Sc3Al2B2 (space group Cmmm, No. 65) was studied in r2SCAN, where its plasma frequency equals 2.80 eV, its Fermi-surface rms average of vF equals 3.86 ×10⁵ m/s, its ρλ equals 26.8 ×10⁻¹⁶ Ω m², its min. plasma freq. equals 1.48 eV, its highest plasma frequency ωp in any direction equals 3.76 eV and its figure of merit ρλ along the optimal transport axis equals 16.6 ×10⁻¹⁶ Ω m².

Sc4CuIn3 (space group P4/mmm) was studied in r2SCAN, where its plasma frequency equals 3.41 eV, its Fermi-surface rms average of vF equals 3.84 ×10⁵ m/s, its ρλ equals 17.5 ×10⁻¹⁶ Ω m², its min. plasma freq. equals 2.95 eV, its highest plasma frequency ωp in any direction equals 3.63 eV and its figure of merit ρλ along the optimal transport axis equals 15.5 ×10⁻¹⁶ Ω m².

Within r2SCAN, Y2Co15Cu2 (space group R-3m, No. 166) is found to have a plasma frequency of 3.80 eV, a Fermi-surface rms average of vF of 3.32 ×10⁵ m/s, a ρλ of 15.9 ×10⁻¹⁶ Ω m², a min. plasma freq. of 3.77 eV, a highest plasma frequency ωp in any direction of 3.87 eV and a figure of merit ρλ along the optimal transport axis of 15.7 ×10⁻¹⁶ Ω m².

Within r2SCAN, Y4C2SbS (space group P-6m2, No. 187) is found to have a plasma frequency of 3.13 eV, a Fermi-surface rms average of vF of 7.08 ×10⁵ m/s, a ρλ of 41.4 ×10⁻¹⁶ Ω m², a min. plasma freq. of 0.64 eV, a highest plasma frequency ωp in any direction of 3.81 eV and a figure of merit ρλ along the optimal transport axis of 28.7 ×10⁻¹⁶ Ω m².

Within r2SCAN, Zr2FeIr3 (space group R-3m, No. 166) is found to have a plasma frequency of 3.14 eV, a Fermi-surface rms average of vF of 3.01 ×10⁵ m/s, a ρλ of 16.1 ×10⁻¹⁶ Ω m², a min. plasma freq. of 2.99 eV, a highest plasma frequency ωp in any direction of 3.43 eV and a figure of merit ρλ along the optimal transport axis of 14.7 ×10⁻¹⁶ Ω m².

HfFeRh4Zn2 (space group P4/mmm, No. 123) was studied in r2SCAN, where its plasma frequency equals 3.40 eV, its Fermi-surface rms average of vF equals 6.24 ×10⁵ m/s, its ρλ equals 27.2 ×10⁻¹⁶ Ω m², its min. plasma freq. equals 2.87 eV, its highest plasma frequency ωp in any direction equals 3.64 eV and its figure of merit ρλ along the optimal transport axis equals 24.1 ×10⁻¹⁶ Ω m².

Y2Ir4ZnSn3 (space group P-4m2, No. 115) was studied in r2SCAN, where its plasma frequency equals 3.78 eV, its Fermi-surface rms average of vF equals 4.59 ×10⁵ m/s, its ρλ equals 17.0 ×10⁻¹⁶ Ω m², its min. plasma freq. equals 2.99 eV, its highest plasma frequency ωp in any direction equals 4.12 eV and its figure of merit ρλ along the optimal transport axis equals 14.5 ×10⁻¹⁶ Ω m².

Within r2SCAN, YCo2Sb2 (space group P4/nmm, No. 129) is found to have a plasma frequency of 4.01 eV, a Fermi-surface rms average of vF of 4.70 ×10⁵ m/s, a ρλ of 15.1 ×10⁻¹⁶ Ω m², a min. plasma freq. of 3.19 eV, a highest plasma frequency ωp in any direction of 4.36 eV and a figure of merit ρλ along the optimal transport axis of 12.9 ×10⁻¹⁶ Ω m².